Calculated properties

We ran r2SCAN+rVV10 on triclinic C$_9$H$_9$N$_3$O$_6$ [No. 2] and found that its hole mass (at 3° from a) is 4.3 m_e and its hole mass (at 15° from c) is 24 m_e.

When tetragonal K$_2$NaNbO$_4$ [No. 82] is calculated with r2SCAN meta-GGA, the hole mass (in the ab plane) is 14 m_e and the hole mass (along c) is 32 m_e.

We ran r2SCAN+rVV10 on monoclinic AlH$_6$I$_3$N$_2$ [No. 12] and found that its hole mass (normal to the bc plane) is 1.0 m_e, its hole mass (along b) is 1.6 m_e and its hole mass (along c) is 38 m_e.

When monoclinic CaFrPS$_4$ [No. 11] is calculated with r2SCAN+rVV10, the hole mass (along b) is 0.70 m_e, the hole mass (along a) is 3.3 m_e and the hole mass (normal to the ab plane) is 34 m_e.

We ran r2SCAN+rVV10 on triclinic C$_5$H$_{13}$N$_3$O$_4$S [No. 2] and found that its hole mass (at 4° from a) is 2.9 m_e and its hole mass (at 13° from the normal to the ac plane) is 24 m_e.

We ran r2SCAN meta-GGA on orthorhombic F$_2$K$_5$O$_4$Tc [No. 38] and found that its hole mass (along b) is 17 m_e, its hole mass (along a) is 30 m_e and its hole mass (along c) is 39 m_e.

When triclinic AgCu$_2$MgO$_{10}$Se$_2$ [No. 1] is calculated with r2SCAN meta-GGA, the hole mass (at 2° from [110]) is 1.8 m_e, the hole mass (at 18° from [1−10]) is 12 m_e and the hole mass (at 18° from the normal to the ab plane) is 35 m_e.

When monoclinic lanthanum orthoniobate (LaNbO$_4$) [No. 13] is calculated with r2SCAN meta-GGA, the hole mass (at 39° from c) is 1.6 m_e, the hole mass (along b) is 2.8 m_e and the hole mass (at 39° from the normal to the bc plane) is 3.0 m_e.

When MgTe [Cmcm] is calculated with r2SCAN+rVV10, the hole mass (along b) is 0.49 m_e, the hole mass (along a) is 1.3 m_e and the hole mass (along c) is 1.4 m_e.

When wurtzite aluminium antimonide is calculated with r2SCAN+rVV10, the hole mass (in the ab plane) is 0.50 m_e and the hole mass (along c) is 0.81 m_e. In experiments on AlSb (F-43m), the hole mass is 0.4 m_e and the hole mass is 0.4 m_e (mean value).

We ran r2SCAN+rVV10 on triclinic C$_{10}$H$_{24}$Cl$_3$CuN [No. 2] and found that its hole mass (at 8° from [1−10]) is 28 m_e.

When orthorhombic CaFeLaO$_4$ [No. 20] is calculated with r2SCAN+U, the hole mass (along a) is 0.63 m_e, the hole mass (along c) is 0.65 m_e and the hole mass (along b) is 28 m_e.

We ran r2SCAN meta-GGA on K2BaP2O7 [R32] and found that its hole mass (in the ab plane) is 20 m_e and its hole mass (along c) is 26 m_e.

When the barium platinum oxide BaPtO₃ [P6₃cm] is calculated with r2SCAN meta-GGA, the hole mass (in the ab plane) is 10 m_e and the hole mass (along c) is 1.3 m_e.

When monoclinic C$_{10}$H$_{14}$O$_3$ [No. 4] is calculated with r2SCAN+rVV10, the hole mass (along b) is 7.3 m_e and the hole mass (at 3° from a) is 18 m_e.

We ran r2SCAN+rVV10 on Ca4SiI4 [C2/m] and found that its hole mass (along b) is 0.32 m_e, its hole mass (at 9° from a) is 10 m_e and its hole mass (at 9° from the normal to the ab plane) is 18 m_e.

We ran r2SCAN meta-GGA on LiYGe2O6 [C2/c] and found that its hole mass (at 18° from [10−1]) is 2.5 m_e, its hole mass (along b) is 4.0 m_e and its hole mass (at 15° from [101]) is 12 m_e.

When monoclinic CsPS$_4$Sr [No. 11] is calculated with r2SCAN+rVV10, the hole mass (along b) is 0.56 m_e and the hole mass (along a) is 4.5 m_e.

When tetragonal O$_4$RbTlU [No. 107] is calculated with r2SCAN meta-GGA, the hole mass (in the ab plane) is 3.7 m_e and the hole mass (along c) is 1.8 m_e.

When hexagonal DyH$_2$I$_4$Nd [No. 187] is calculated with r2SCAN+rVV10, the hole mass (in the ab plane) is 1.5 m_e and the hole mass (along c) is 1.8 m_e.

We ran r2SCAN meta-GGA on triclinic AsO$_7$P$_2$ [No. 1] and found that its hole mass (at 6° from a) is 2.8 m_e, its hole mass (at 2° from the normal to the ab plane) is 4.9 m_e and its hole mass (at 6° from the normal to the ac plane) is 29 m_e.

We ran r2SCAN meta-GGA on tetragonal OPaS$_2$Tl [No. 123] and found that its hole mass (in the ab plane) is 0.46 m_e and its hole mass (along c) is 17 m_e.

When trigonal Cs$_2$IrO$_6$Pd [No. 164] is calculated with r2SCAN meta-GGA, the hole mass (in the ab plane) is 7.2 m_e and the hole mass (along c) is 3.4 m_e.

We ran r2SCAN meta-GGA on trigonal IO$_6$RbRh [No. 149] and found that its hole mass (in the ab plane) is 3.5 m_e and its hole mass (along c) is 21 m_e.